First-principles data

| formula | space group | system | method | remark | result |
|---|---|---|---|---|---|
| NiCo2AgF8 | - | (010)-oriented film, ≈10-Å-thick layer with the outermost F substituted by H, indices in the ordered crystal's lattice basis | HSE | - | WF 5.42 eV |
| Sn2Cu3PdCo2 | No. 69 | - | HISS | doubtful | magnetization M 0.45 μB/atom |
| MoGeSi | P4/mmm | (110) surface, 4.6 Å film | r²SCAN | - | WF 4.46 eV |
| In2SrN2 | No. 194 | neutral vacancy on the strontium sublattice, 40-atom cell, chemical potentials of the pure elements | GGA-PBEsol | doubtful | energy of formation 4.84 eV |